Computed values

Calculations on the aluminum protactinium sulfide AlPaS₄ in No. 141 with HSE yield a calculated direct gap Eg^dir of 2.10 eV. Calculations on KSr7Ir4Ta4O24 in P1 with r²SCAN yield a volumetric mass density of 8.34 g/cm3, a decomposition energy ΔEd (compound minus competing phases) of 10 meV/atom, an E_coh of 6.16 eV/atom and an electronic density of states at the Fermi level N(EF) of 0.28 per eV per atom. Calculations on TiGeTe4 in Cmc21 with r2SCAN+rVV10 yield a net spin moment of 0.00 μB/atom. With GGA-PBEsol, we obtain for the iridium germanide IrGe in No. 62 a modulus of rigidity of 63 GPa and an elastic modulus of 170 GPa. With LDA, we obtain for the (100) surface of LaGaN in P4/nmm an E_vac − EF of 2.85 eV. With r²SCAN, we obtain for the potassium aluminum oxide KAlO₂ in No. 166 a net spin moment of 0.00 μB/atom. Calculations on Zr₃PS₄ in No. 12 with r²SCAN yield a net spin moment of 0.00 μB/atom. Calculations on the nickel arsenide Ni₃As₅ in No. 36 with r²SCAN yield a V/N of 15.8 Å³ per atom. With r2SCAN+rVV10, we obtain for W₂CuNd₆O₁₃Cl₅ in No. 2 a volumetric mass density of 7.07 g/cm3 and a decomposition energy ΔEd (compound minus competing phases) of 44 meV/atom. Calculations on Fe₂Mn₃GeSi₂ in No. 63 with r²SCAN yield a V/N of 12.6 Å³ per atom. With TASK, we obtain for the magnesium platinum aluminum oxide MgPtAl₂O₆ in No. 146 a calculated min. direct gap minus Eg (TASK mGGA) of 0.06 eV. Calculations on the titanium boride TiB₂ in No. 141 with r²SCAN yield a net spin moment of 0.00 μB/atom.